When tetragonal CoZn3Te4 (P-42m, #111) is calculated with HISS, the calculated electronic band gap is 2.73 eV. We ran HSE on trigonal Sc2InN3 (P-3m1, #164) (at 2 GPa) and found that its calculated electronic band gap is 2.10 eV. When tetragonal Ca4Zn (I4/m, #87) is calculated with HSEsol, the average volume per atom is 35.2 Å³/atom. We ran GGA-PBEsol on Na2CdI4 (I-42m) (remark: without LO-TO splitting) and found that its maximum zone-center phonon frequency (no LO-TO splitting) is 154 1/cm. When RbYSeTe (R3m) is calculated with SevenNet-0 (machine-learned potential), the G_VRH is 13.92 GPa, the Young's modulus (Voigt–Reuss–Hill average) is 36.10 GPa, the C11 is 50.47 GPa, the C12 is 20.14 GPa, the C13 is 20.26 GPa and the C33 is 44.27 GPa. We ran LDA on monoclinic RbGeH3 (P2_1/m, #11) and found that its average volume per atom is 16.5 Å³/atom. We ran GGA-PBEsol on alarsite (AlAsO4) (+0.75% biaxial strain in the (0001) plane) and found that its energy relative to the unstrained structure is 0.288 meV per atom and its average in-plane stress (σ_xx + σ_yy)/2 (tensile > 0) is 0.433 GPa. We ran v2-sregTM on NiAs-type ScTe (P63/mmc) (remark: doubtful) and found that its Fermi-surface average of v_F is 2.913 10⁵ m/s. We ran HSE on cubic CrRu3 (Pm-3m, #221) and found that its density of states within about 0.2 eV of the Fermi energy is 0.666 states/eV per atom and its Fermi-surface average of v_F is 7.367 10⁵ m/s. When Sc2Ni2Ga (Immm) is calculated with r²SCAN, the density of states within about 0.2 eV of the Fermi energy is 0.590 states/eV per atom. When cubic Cr6AlGe (Pm-3, #200) is calculated with MACE-MPA-0 (machine-learned potential), the G_VRH is 121.5 GPa, the Young's modulus (Voigt–Reuss–Hill average) is 303.4 GPa, the C11 is 394.7 GPa, the C12 is 104.5 GPa, the C44 is 107.9 GPa and the Hill-averaged Poisson ratio is 0.249. When Ca2Au (Cmce) is calculated with GGA-PBEsol, the average volume per atom is 32.7 Å³/atom. We ran HSE on monoclinic BaAgSbSe3 (P2_1/m, #11) and found that its calculated smallest valence-to-conduction band gap at the same k-point is 1.347 eV. We ran r²SCANh on La2YC3O9F3 (Amm2) (remark: doubtful: it includes the strain energy of another functional's geometry) and found that its excess enthalpy over a mechanical mixture of P-62m LaCO3F and P-62m YCO3F is 7.119 meV per atom. When tetragonal AlLaRu2Ge2 (P4mm, #99) is calculated with rev-vdW-DF2, the ΔH_f is -0.44 eV atom⁻¹. When monoclinic LiC2O2 (C2/m, #12) is calculated with HSE, the calculated electronic band gap is 3.74 eV. We ran optPBE-vdW on trigonal NbWSSe3 (P3m1, #156) (remark: without LO-TO splitting) and found that its maximum zone-center phonon frequency (no LO-TO splitting) is 382 1/cm. When ZnSnSb2 (I-42d) is calculated with HSE, the average volume per atom is 31.7 Å³/atom. When cubic RhSbSe (P2_13, #198) is calculated with HSE, the lattice parameter a is 6.180 Å, the density ρ is 8.544 g/cm³, the average nearest-neighbor distance is 2.559 Å and the mean interatomic distance between antimony and its 4 nearest neighbouring atoms is 2.600 Å. Measurements on it find a = 6.176 Å (pyrite type, 298 K, ordered) and a density of 8.56 g/cm³ (pyrite type, 298 K, ordered, X-ray density). We ran HSE on Sc3CuIn2 (P4/mmm) and found that its calculated electronic band gap is 0.00 eV. We ran GGA-PBEsol on triclinic LiMgBO3 (P-1, #2) (remark: without LO-TO splitting) and found that its maximum zone-center phonon frequency (no LO-TO splitting) is 1258 1/cm. We ran GGA-PBEsol on monoclinic V2In3 (C2/m, #12) and found that its lowest zone-centre optic mode frequency (negative when imaginary) is 72.07 1/cm. When tetragonal Ir5CuAl4 (P4/mmm, #123) (on the lattice of Ni5CuAl4) is calculated with GGA-PBEsol, the density of states within about 0.2 eV of the Fermi energy is 0.241 states/eV per atom. We ran GGA-PBEsol on monoclinic SrO4 (C2/c, #15) and found that its lattice parameter a is 4.872 Å, its cell parameter along the b axis is 7.918 Å, its c-axis lattice parameter is 6.301 Å, its density ρ is 4.152 g/cm³, its average nearest-neighbor distance is 1.569 Å and its cell angle beta (conventional cell) is 93.70 deg. When orthorhombic TiB (Cmcm, #63) is calculated with GGA-PBEsol, the electron-phonon coupling constant λ is 0.271 and the mean free path of electrons at 300 K is 7.411 nm. When MgNiCuZn (F-43m) (at 2.5 GPa) is calculated with HSE, the lowest zone-centre optic mode frequency (negative when imaginary) is 136.4 1/cm. When trigonal CaRh2O6 (P-31m, #162) is calculated with PBEsol+SOC, the magnetization M is 0.21 μB/atom. When tetragonal ZnNiP (I4/mmm, #139) (on the lattice of MgNiP) is calculated with HSE, the calculated electronic band gap is 0.00 eV. We ran GGA-PBEsol on tetragonal Pd2CuAgSn8 (I4/mmm, #139) and found that its average volume per atom is 22.8 Å³/atom. When monoclinic CoNi2Fe3 (C2/m, #12) is calculated with EAM (force field), the average volume per atom is 11.4 Å³/atom. We ran SCAN+rVV10 on tetragonal Ta2Pt3 (I4/mmm, #139) and found that its average volume per atom is 16.0 Å³/atom. We ran r²SCAN on orthorhombic Ti2VSi3 (Amm2, #38) (-1.6% biaxial strain in the (100) plane) and found that its average volume per atom is 13.6 Å³/atom.